Simulation summary

1. orthorhombic lutetium aluminum tantalum oxide LuAlTa2O8 in Imm2: hybrid DFT (HSE06) shear sound speed (polycrystalline) 3.480 km/s, Debye temperature (elastic) 512.0 K
2. orthorhombic K2AuBr2Cl2 in Cmmm: hybrid DFT (HSE06) shear sound speed (polycrystalline) 1.295 km/s, Debye temperature (elastic) 134.1 K
3. orthorhombic AuBi intermetallic in Cmcm: DFT-PBEsol shear sound speed (polycrystalline) 0.811 km/s, Debye temperature (elastic) 93.31 K
4. Al6BAs7 in R3m: DFT-PBEsol shear sound speed (polycrystalline) 3.271 km/s, Debye temperature (elastic) 389.4 K
5. MgPb2SnSeS3 in Pm: DFT-PBEsol shear sound speed (polycrystalline) 2.192 km/s, Debye temperature (elastic) 252.7 K
6. Zn2ZrO4 in Pbam: DFT-PBEsol shear sound speed (polycrystalline) 3.176 km/s, Debye temperature (elastic) 467.5 K
7. orthorhombic Y2PtCu intermetallic in Amm2: DFT-PBEsol shear sound speed (polycrystalline) 1.887 km/s, Debye temperature (elastic) 228.4 K
8. orthorhombic strontium titanium oxide Sr2TiO4 in Pbam: DFT-PBEsol shear sound speed (polycrystalline) 3.561 km/s, Debye temperature (elastic) 495.7 K
9. tetragonal Zr8AgAuGa2 intermetallic in P422: MACE-MPA-0 (machine-learned potential) shear sound speed (polycrystalline) 1.883 km/s, Debye temperature (elastic) 228.6 K
10. orthorhombic barium strontium sulfide Ba2SrS3 in Immm: DFT-PBEsol shear sound speed (polycrystalline) 2.576 km/s, Debye temperature (elastic) 274.1 K
11. orthorhombic MgZnGeO4 in Imma: DFT-PBEsol shear sound speed (polycrystalline) 3.981 km/s, Debye temperature (elastic) 609.8 K
12. monoclinic BaTeF6 in C2/m: hybrid DFT (HSE06) (remark: doubtful) shear sound speed (polycrystalline) 2.086 km/s, Debye temperature (elastic) 237.0 K
13. monoclinic gallium aluminum antimonide GaAl3Sb4 in Pm: DFT-PBEsol shear sound speed (polycrystalline) 2.512 km/s, Debye temperature (elastic) 270.6 K
14. Li2LaRhO4 in P2/m: DFT-PBEsol shear sound speed (polycrystalline) 2.567 km/s, Debye temperature (elastic) 379.9 K
15. monoclinic cesium zinc tin telluride Cs2Zn2SnTe4 in C2/m: hybrid DFT (HSE06) shear sound speed (polycrystalline) 1.564 km/s, Debye temperature (elastic) 155.6 K
16. triclinic Zn5S3TeSe in P1: Stillinger-Weber (force field) shear sound speed (polycrystalline) 2.707 km/s, Debye temperature (elastic) 320.7 K
17. BaSrTaNbO7 in P1: MACE-MPA-0+D3(BJ) (machine-learned potential) (remark: doubtful: it relaxed to a cell whose proportions differ from the given one's by over 8%) shear sound speed (polycrystalline) 2.010 km/s, Debye temperature (elastic) 250.1 K
18. monoclinic Ga2AlN2As in Cm: DFT (r2SCAN) shear sound speed (polycrystalline) 3.936 km/s, Debye temperature (elastic) 538.2 K
19. monoclinic Mo3SiGe5 in C2: DFT-PBEsol shear sound speed (polycrystalline) 3.750 km/s, Debye temperature (elastic) 506.6 K
20. monoclinic Sr2Pb4Sb3As in Cm: DFT (r2SCAN) shear sound speed (polycrystalline) 1.606 km/s, Debye temperature (elastic) 163.2 K
21. LaY2Cd3 in P-3m1: PET-MAD-S 1.6 (machine-learned potential) shear sound speed (polycrystalline) 1.848 km/s, Debye temperature (elastic) 204.6 K
22. MgCd3Se4 in Cm: DFT (r2SCAN) shear sound speed (polycrystalline) 1.760 km/s, Debye temperature (elastic) 193.9 K
23. SrPdH4 in Immm: DFT (LDA) shear sound speed (polycrystalline) 2.018 km/s, Debye temperature (elastic) 298.6 K
24. WNi2 in Immm: DFT-PBEsol shear sound speed (polycrystalline) 2.863 km/s, Debye temperature (elastic) 416.8 K